Computed values

1,3-cyclohexadiene adsorbed on Ru(0001), 1.02 nm² cell, chd: 1,3-cyclohexadiene by RPBE//rev-vdW-DF2 (remark: not checked against measurements; a forced packing, past saturation) => average binding energy per adsorbate at 3.9 per nm², with negative meaning bound 0.54 eV, average binding energy per adsorbate at 4.9 per nm², with negative meaning bound 1.55 eV